NiCoSi4 [R-3m] | PBE | density of states within about 0.4 eV of the Fermi level: 0.203 states/eV per atom
CuCr3N [P-4m2], keeping the Cr3AgN lattice | PBEsol | density of states within about 0.4 eV of the Fermi level: 0.883 states/eV per atom | largest spin moment on one atom: 2.241 μB
rock-salt lanthanum monosulfide [Fm-3m] | r2SCAN | density of states within about 0.4 eV of the Fermi level: 0.500 states/eV per atom
Si2GeSn [Cm] | PBEsol | density of states within about 0.4 eV of the Fermi level: 0.123 states/eV per atom
RuHf3N2 [Cc] | LDA | density of states within about 0.4 eV of the Fermi level: 0.538 states/eV per atom
lithium iron arsenide [P4/nmm], ferromagnetic (110) planes stacked antiferromagnetically | PBE | density of states within about 0.4 eV of the Fermi level: 0.472 states/eV per atom | largest spin moment on one atom: 1.506 μB | energy relative to the ferromagnetic start: -62.09 meV per Fe atom
VWC [Pna21] | r2SCAN | density of states within about 0.4 eV of the Fermi level: 0.494 states/eV per atom
TiZr3Hf2N6 [Cm], (001)-plane biaxial strain: +1% | PBEsol | density of states within about 0.4 eV of the Fermi level: 0.354 states/eV per atom | energy relative to the unstrained cell: 3.733 meV/atom | mean in-plane stress, positive in tension: 5.387 GPa